Calculated properties

| compound | system | theory | remark | Hf 4f XPS chemical shift from the mean line inside the monoclinic HfO2 layer of the defect-free stack [eV] |
|---|---|---|---|---|
| monoclinic HfO2(001) on amorphous SiO2 | Hf atom (bonded to 7 O at 2.02 to 2.31 Å; 6.5 Å from the defect's centre; 4.1 Å into the monoclinic HfO2 from the interface) at interstitial H (charge +1; 0.2 Å into the monoclinic HfO2 from the interface) in a stack | r2SCAN ΔSCF on HSE06 geometries | atoms' shifts narrowly missed their lab check; one small model of the interface; the frozen core made Hf's shifts 21% too large in test molecules | 0.10 |